{"compound": "ordered BaTi0.5Zr0.5O3", "space_group": "Fm-3m, cubic", "system": "bismuth-on-zirconium substitution (Bi_Zr), 1 out of 4", "method": "PBEsol", "calculated HOMO-LUMO energy gap ΔEHL [eV]": 0.000}